Computed values

With r²SCAN+rVV10, we obtain for triclinic C$_{9}$H$_{17}$NO$_{3}$ (P-1, #2) a closest H–O contact distance of 0.98 Å, a closest H–N contact distance of 1.03 Å, a closest C–H contact distance of 1.09 Å and a closest C–O contact distance of 1.26 Å. With DFT-r2SCAN, we obtain for orthorhombic V$_{6}$Mo$_{5}$Ir intermetallic (Immm, #71) a closest V–Mo contact distance of 2.62 Å and a closest V–Ir contact distance of 2.65 Å.